formula & space group & case & functional & result \\
\hline
monoclinic N2 O1 Zr2 & C2/m & In substitutional on Zr & the study of a defect (r²SCAN, against HSE06's band edges, with one trapped carrier's self-interaction removed) & ΔEf of the defect at midgap under optimal growth conditions for its formation 2.10 eV; defect emission peak energy 1.84 eV; defect capture barrier Eb (classical) 1.07 eV \\
zinc blende indium monophosphide & - & interstitial Fe atom & the study of a defect (r²SCAN, against HSE06's band edges) & ΔEf of the defect at midgap under optimal growth conditions for its formation 2.69 eV \\